DFT results

the fragmentation of adsorbed Al(C2H5)Br2 into AlBr2 and C2H5 adspecies on Al-terminated Al3Ta(110) was studied in harmonic transition-state theory on optB88-vdW//rev-vdW-DF2 (remark: the same calculation in rev-vdW-DF2 missed its lab check on barriers; the saddle is mainly another motion than the bond's breaking), where its log10(k_f/s⁻¹) at 200 °C equals 5.7, its log10(k_f/s⁻¹) at 300 °C equals 6.8, its log10(k_f/s⁻¹) at 400 °C equals 7.6, its log10(k_rev/s⁻¹) at 300 °C, per site at unit coverages equals 10.9 and its log10 of the reactive sticking probability at 300 °C equals 0.0.
Within harmonic transition-state theory on rev-vdW-DF2, the fragmentation of adsorbed CCCCC into CCC and C2 adspecies on Al-terminated RuAl(100) (remark: this method missed its lab check on barriers) is found to have a log10(k_f/s⁻¹) at 200 °C of -2.9, a log10(k_f/s⁻¹) at 300 °C of -0.2, a log10(k_f/s⁻¹) at 400 °C of 1.8 and a log10(k_rev/s⁻¹) at 300 °C, per site at unit coverages of 7.3.